Calculated properties

formula & space group & method & result \\
\hline
MgRu$_2$Sn$_2$ & P4/mbm & r2SCAN & ε″ (interband, 0.5 eV) 24; ε″ (interband, 0.75 eV) 26; ε″ (interband, 1 eV) 24; ε″ (interband, 1.25 eV) 22; ε″ (interband, 1.5 eV) 19; ε″ (interband, 2 eV) 14 \\
SrPb2Br6 & R-3m & r²SCAN+rVV10 & hole effective mass in the ab plane 1.4 m_e \\
CsRhTeO6 & P312 & r2SCAN & average spin moment per Rh atom including induced moments 2 Bohr magnetons \\
LaPtAl$_2$Ge & I4mm & r2SCAN & 3p-projected electron count per Al site in the occupied bands 2.0; E$_F$-referenced center of mass of the occupied Al 3p partial DOS -3.67 eV; 4s-projected electron count per Ge site in the occupied bands 1.3; E$_F$-referenced center of mass of the occupied Ge 4s partial DOS -8.82 eV; 4p-projected electron count per Ge site in the occupied bands 2.9; E$_F$-referenced center of mass of the occupied Ge 4p partial DOS -3.08 eV \\
Bi(SO$_3$)F & P2$_1$/m & r2SCAN & 2p-projected electron count per O site in the occupied bands 4.9; centroid of the occupied O 2p PDOS (E$_{VBM}$ = 0) -3.61 eV; 2p-projected electron count per F site in the occupied bands 5.6; centroid of the occupied F 2p PDOS (E$_{VBM}$ = 0) -3.87 eV \\
Mn$_2$Co$_2$Ni$_2$InGa & P$\bar{4}$m2 & r2SCAN & net magnetization 1.18 T; DOS spin polarization at E$_F$ 46 % \\
TeSeO$_4$ & Cc & r²SCAN + spin-orbit coupling & valence-band spin splitting 38 meV; conduction-band spin splitting 73 meV \\
Fe$_6$CoNi & R$\bar{3}$m & r2SCAN & net magnetization 2.41 T; DOS spin polarization at E$_F$ 13 % \\